| formula | system | theory | remark | isotropic ²⁹Si hyperfine coupling a [MHz] | axial ²⁹Si hyperfine coupling b (A∥ = a + 2b) [MHz] |
|---|---|---|---|---|---|
| Si | defect pair of an O interstitial and a substitutional Pt impurity (O_{i}–Pt_{Si}), charge +1, spin 1/2, about Cs symmetry, nucleus: Si with 3 Si at 2.36 to 2.39 Å and 1 Pt at 2.37 Å, 2.37 Å from the atom with the most spin, mean of 2 alike | DD-PBE0 on HSE06 geometries | probably depends on the cell's size; the isotropic part lacks core polarization | -10.1 | -7.83 |